DFT results

Sr3As2O6 (R-3c) by HSE06 => computed minimum direct band gap 4.65 eV, computed band gap in the presence of spin-orbit coupling 4.59 eV
Ag2HgSnTeS3 (Cm) by r2SCAN+rVV10 => bulk modulus 46 GPa
Ba8Hf3Sb4O24 (Pm-3m) by r2SCAN => magnetic moment per atom 0.00 μ_B/atom
BaNbF₇ (Pa3̄) by a learned potential, on slabs that it relaxed and DFT didn't => ⟨γ⟩_Wulff (MLIP-relaxed slabs, not DFT-relaxed) 0.46 J/m², Wulff area fraction of the main facet family from slabs relaxed with a machine-learning potential but not with DFT 89 %, flatness of the Wulff construction from slabs optimized with a machine-learned interatomic potential and not with DFT 1, elongation of the Wulff construction from slabs optimized with a machine learning interatomic potential but not with DFT 1, equilibrium morphology sphericity (slabs optimised by ML potential, not by DFT) 0.93
Ag₂PbMgS₄ (I4̄) by r2SCAN+rVV10 => computed minimum direct band gap 0.29 eV
Sr₃Al₁₀Si₂ (I4/mmm) by r2SCAN => enthalpy of formation -0.26 eV/atom
Ti₂W₇N₁₀ (I4/mmm) by r2SCAN => volume per atom 11.0 A^3/atom
La₄Pd₂ThTe₈ (C2) by HSE06 => computed minimum direct band gap 1.16 eV
Cs₂Ca₂BiSb (P4mm) by r2SCAN+rVV10 => magnetic moment per atom 0.00 μ_B/atom
ZnPtV₂O₈ (Pnnm) by r2SCAN+U => magnetic moment per atom 0.00 μ_B/atom
beta-MgMoO4 (C2/m), (110) surface by r2SCAN => EA (semi-local DFT) 2.98 eV, VBM depth below vacuum (semi-local functional) 7.27 eV
Cu4NiGa3Te8 (P-4) by r2SCAN => largest atomic magnetic moment 1.02 Bohr magnetons, energetic preference for ferromagnetism over the lowest-lying alternative ordering -45 meV per magnetic atom
BaLaYSnOS (P4/nmm) by r2SCAN+rVV10 => volume per atom 27.0 A^3/atom
In2AlAs3 (Cc), interstitial H by r2SCAN+rVV10, against HSE06's band edges => distance of the deepest charge transition level from the closer band edge 0.45 eV, donor ionization energy ΔE_D from the conduction band edge 0.45 eV, acceptor CTL w.r.t. VBM 0.78 eV, formation energy of H_i⁺ at the VBM 1.15 eV
AlSiS₃ (R3̄) by HSE06, on the structure from optB86b-vdW => HSE06 electronic dielectric constant 5.77
Sc₂Sn₃Cl₁₂ (Pm) by HSE06 => computed minimum direct band gap 3.85 eV, computed band gap in the presence of spin-orbit coupling 3.78 eV